First-principles data

The initial uptake of MoCl5 after the inhibitor trimethoxy(propyl)silane (100 Pa; a layer with a one-molecule gap in each cell wherever it stays) on bare (001) face of TiSi2 in the C54 structure versus a-SiO2 with an areal OH density of 4.1 nm⁻² (precursor pressure of 10 Pa) was studied in transition-state theory on r2SCAN+rVV10 (no better than guessing on published processes) (remark: this method missed its lab check on sticking probabilities; first steps on ideal surfaces, not a film's selectivity; one patch of a glass that a learned potential made; the slab has a lower form; this approach missed its lab check on selectivity; uptake on SiO2 may be too low; uptake on TiSi2(001) is rough), where its orders of magnitude in uptake-rate ratio, TiSi2(001) over SiO2, at 250 °C equals 1.0, its orders of magnitude in uptake-rate ratio, TiSi2(001) over SiO2, at 400 °C equals 1.8 and its orders of magnitude in uptake-rate ratio, TiSi2(001) over SiO2, at 550 °C equals 2.2.